Within DFT-HSE06, triclinic FeMn<sub>3</sub>Pd<sub>3</sub> (P1, #1) is found to have a DOS within ~0.4 eV of E<sub>F</sub> of 0.404 states/eV per atom and a largest local magnetic moment (spin contribution) of 4.316 μ_B.
Within SCAN, hexagonal LiYbPb (P-6m2, #187) is found to have a DOS within ~0.2 eV of E<sub>F</sub> of 0.338 states/eV per atom.
monoclinic Fe<sub>2</sub>Co<sub>2</sub>Pd<sub>5</sub>Au<sub>3</sub> (Cm, #8) was studied in PET-OMat-S (machine-learned potential), where its ΔH<sub>f</sub> equals 0.0 eV atom⁻¹.
Within DFT-PBEsol, hexagonal Sc<sub>3</sub>As<sub>2</sub>Se (P6<sub>3</sub>/mmc, #194) (uniaxial [0001] strain of +3%) is found to have a cell volume per atom of 20 Å3/atom.
triclinic C<sub>6</sub>H<sub>16</sub>B<sub>2</sub>Cl<sub>4</sub>N<sub>2</sub> (P-1, #2) (under biaxial strain of +3% in the (001) plane) was studied in r²SCAN+D3(BJ)-ATM, where its electron band mass equals 1.12 mₑ.
Within DFT-PBEsol, Mg3ZnSTe3 (R3m) is found to have an elastic modulus C<sub>13</sub> of 28.48 GPa, an elastic modulus C<sub>33</sub> of 68.84 GPa, an elastic modulus C<sub>44</sub> of 13.34 GPa, a ν<sub>H</sub> of 0.346, a polycrystalline longitudinal sound velocity of 4.001 km s⁻¹ and a shear sound speed (polycrystalline) of 1.940 km s⁻¹.
hexagonal SrAuAs (P6<sub>3</sub>/mmc, #194) (with the lattice vectors of SrAuP) was studied in PET-OMat-S (machine-learned potential), where its elastic modulus C<sub>44</sub> equals 31.24 GPa, its ν<sub>H</sub> equals 0.294, its polycrystalline longitudinal sound velocity equals 3.857 km s⁻¹, its shear sound speed (polycrystalline) equals 2.085 km s⁻¹ and its elastic Debye temperature θ<sub>D</sub> equals 241.4 K.
Within TPSSh, trigonal PbMnCdF<sub>6</sub> (P312, #149) is found to have a largest local magnetic moment (spin contribution) of 4.625 μ_B.